Fe2CoPt3 (space group Cmmm)
functional: EAM (force field)
remark: without LO-TO splitting
highest zone-center phonon frequency: 238 cm-1

Pt4CuAl3 (space group Fmmm)
functional: GGA-PBEsol
remark: doubtful: it relaxed to a cell whose proportions differ from the given one's by over 8%; without LO-TO splitting
highest zone-center phonon frequency: 369 cm-1

PdAgSn4 (space group P4/mmm)
functional: GGA-PBEsol
remark: without LO-TO splitting
highest zone-center phonon frequency: 154 cm-1

Ca3Pd4Sn2 (space group C2/m)
functional: SevenNet-l3i5 (machine-learned potential)
remark: without LO-TO splitting
highest zone-center phonon frequency: 195 cm-1

SrMg4Ag2 (space group P42/mnm)
functional: PET-MAD-S 1.6 (machine-learned potential)
remark: without LO-TO splitting
highest zone-center phonon frequency: 283 cm-1

W2Mo5 (space group I4/mmm)
functional: EAM (force field)
remark: without LO-TO splitting
highest zone-center phonon frequency: 248 cm-1

ScPbIO6 (space group P312)
functional: GGA-PBEsol
remark: without LO-TO splitting
highest zone-center phonon frequency: 658 cm-1

FeCo3Ni3 (space group P63/m)
functional: EAM (force field)
remark: without LO-TO splitting
highest zone-center phonon frequency: 310 cm-1

Ta5Mo4Ni (space group P4/mmm)
functional: EAM (force field)
remark: without LO-TO splitting
highest zone-center phonon frequency: 212 cm-1

Co3Ag2Cu2 (space group I4mm)
functional: MACE-MPA-0 (machine-learned potential)
remark: without LO-TO splitting
highest zone-center phonon frequency: 226 cm-1

KLiCrO4 (space group I-4)
functional: PET-MAD-S 1.6 (machine-learned potential)
remark: without LO-TO splitting
highest zone-center phonon frequency: 917 cm-1

HfV3C4 (space group R-3m)
functional: GGA-PBEsol
remark: without LO-TO splitting
highest zone-center phonon frequency: 727 cm-1

Ca2AuGa (space group Amm2)
functional: PET-OMAD-S (machine-learned potential)
remark: without LO-TO splitting
highest zone-center phonon frequency: 198 cm-1

YAgS2 (space group P3m1)
functional: GGA-PBEsol
remark: without LO-TO splitting
highest zone-center phonon frequency: 321 cm-1

Pt2AuCu (space group R-3m)
functional: PET-OMAD-S (machine-learned potential)
remark: without LO-TO splitting
highest zone-center phonon frequency: 240 cm-1

Rh3Zn2Sb (space group P-3m1)
functional: PET-OMAD-S (machine-learned potential)
remark: without LO-TO splitting
highest zone-center phonon frequency: 204 cm-1

PbSn2S2Se (space group Cmc21)
functional: PET-MAD-S 1.6 (machine-learned potential)
remark: without LO-TO splitting
highest zone-center phonon frequency: 215 cm-1

FeGeOS (space group P212121)
functional: GGA-PBEsol
remark: without LO-TO splitting
highest zone-center phonon frequency: 570 cm-1

Li2CaAg2P2 (space group R-3m)
functional: GGA-PBEsol
remark: without LO-TO splitting
highest zone-center phonon frequency: 390 cm-1

CaMgAl (space group P-62m)
functional: MACE-MPA-0 (machine-learned potential)
remark: doubtful: it relaxed to a cell whose proportions differ from the given one's by over 8%; without LO-TO splitting
highest zone-center phonon frequency: 247 cm-1

CrNi5Zn4 (space group P4/mmm)
functional: GGA-PBEsol
remark: without LO-TO splitting
highest zone-center phonon frequency: 293 cm-1

Sr5Ga2 (space group C2/c)
functional: GGA-PBEsol
remark: without LO-TO splitting
highest zone-center phonon frequency: 132 cm-1

Mn4ZnGaC2 (space group P-6m2)
functional: PET-OMat-S (machine-learned potential)
remark: without LO-TO splitting
highest zone-center phonon frequency: 632 cm-1

Ta6RhPt5 (space group Immm)
functional: PET-OMat-S (machine-learned potential)
remark: without LO-TO splitting
highest zone-center phonon frequency: 194 cm-1